Simulation summary

1. K3Na2AuP2 (space group No. 194): r²SCAN+rVV10 volume per atom 28.1 Å^3/atom
2. gamma-In2Se3 (space group P61): r²SCAN+rVV10, without spin-orbit coupling, over all directions electron effective mass 0.16 m_0 [experiment: In2Se3 (phase not stated): electron mass = 0.24 m_e]